PtAgCu6 (P4/mmm), Au replacing Ag (Au(Ag)), 1 in every 4 substituted
functional: r2SCAN+SOC
density of states within about 0.4 eV of the Fermi level: 0.277 states/eV per atom